WC [P6_3mc], at the lattice parameters of WN
functional: PET-MAD-S 1.6 (machine-learned potential)
bulk elastic modulus: 330 GPa
experiment: unstrained WC (hexagonal, P-6m2): bulk modulus = 439 GPa

InGaO3 [R3], ordered, space group R3, 88% unlike pairs
functional: PBE
density: 6.645 g/cm3
avg. NN distance r_NN: 2.026 Å
a-axis lattice constant: 5.336 Å
lattice parameter c: 28.28 Å

PbSi5N8 [Pm]
functional: MACE-MPA-0 (machine-learned potential)
bulk elastic modulus: 147 GPa

L10 TiGa [P4/mmm]
functional: LDA
density of states within about 0.2 eV of the Fermi energy: 0.669 states/eV per atom
average band velocity magnitude at E_F: 4.360 10⁵ m/s

KZnLuH6 [P3m1]
functional: PBEsol
remark: doubtful
lattice parameter c: 4.131 Å

NiAs-type CrTe [P63/mmc], -1% uniaxial strain along [11-20]
functional: SCAN
magnetic moment: 2.00 μB per atom
experiment: unstrained CrTe (P63/mmc): saturation moment per atom = 1.2 μB (extrapolated to 0 K)

ZrSnS2Se2 [P3m1]
functional: PBE0@PBE
calculated E_gap: 1.99 eV

Ge2SSe, nanosheet, uniaxially strained by +2% along a shortest lattice vector
functional: rev-vdW-DF2
ionisation energy: 4.68 eV

K2Be2AsSb [P-6m2]
functional: PBE0@PBE
calculated E_gap: 1.81 eV

In3Ga2As5 [Cm], -3% (100) biaxial strain
functional: LDA
V/N: 24.6 Å^3/atom

GaSnTe2 [P4/mmm]
functional: PET-OMat-S (machine-learned potential)
lowest ω_opt(Γ) (< 0 if imaginary): 37.22 cm^-1

GeSb2Se2Te2, nanosheet, uniaxial strain ε_yy = +1%, y in-plane and ⊥ shortest lattice vector
functional: HSE06@PBE
remark: doubtful
ionisation energy: 4.72 eV